Q: What does DFT (PBEsol) give for a neutral Ti-on-Hf antisite in Ti2HfCN2 (I4mm) (30-atom cell)?
A: The average displacement of first-nearest-neighbor atoms away from the defect site is -0.034 Å and the greatest distance moved by any host atom is 0.042 Å.

Task: estimate the DFT (PBEsol) result for a lead-for-chromium substitution (Pb_{Cr}) in CuCrO2 (C2/m) (1 out of 8).
Answer: computed largest energy gap near the Fermi level 0.580 eV and computed occupied-unoccupied gap 0.167 eV
Experimentally, undoped CuCrO2 (R-3m) has a band gap of 3.2 eV.

Task: estimate the DFT (PBEsol) result for a carbon-for-nitrogen substitution (C_{N}) (next to 2 Ge) in NaLiGe2Si2N6 (Cm) (x_C = 16.7%).
Answer: net spin magnetic moment per cell 1 μB and maximum site-projected spin moment 0.235 μB

Task: estimate the DFT (PBEsol) result for NbAu (Pm-3m).
Answer: density of states within about 0.4 eV of the Fermi energy 1.325 states/eV per atom and mixing enthalpy (reference states: Nb and Au, both in space group Im-3m) 88.37 meV atom⁻¹